Calculations on Rb2HfClBr5 in #107 with PET-MAD-S 1.6 (machine-learned potential) yield a heat of formation of -2.05 eV per atom.